DFT results

[r2SCAN] ordered Hf0.5Zr0.5O2 (Pc), substitutional N on the O site complexed with substitutional Y on the Hf site, polar orthorhombic phase, Hf and Zr in alternate (001) planes, charge +2, on the O site with 2 Zr at 2.04 to 2.16 Å and 1 Hf at 2.13 Å, atom: Zr with 6 O at 2.09 to 2.24 Å and 1 N at 2.28 Å, 2.2 Å from the defect: ground-state q_Bader(Zr) = 2.63 e, Zr Bader charge variation ΔQ with respect to the perfect lattice = -0.04 e
[r2SCAN] monoclinic ZrO2 (P21/c), Cl on O's site next to La on Zr's site, charge 0, on the O site with 3 Zr at 2.05 to 2.16 Å, atom: Zr with 6 O at 2.05 to 2.30 Å and 1 Cl at 2.46 Å, 2.5 Å from the defect: ground-state q_Bader(Zr) = 2.60 e, Zr Bader charge variation ΔQ with respect to the perfect lattice = -0.06 e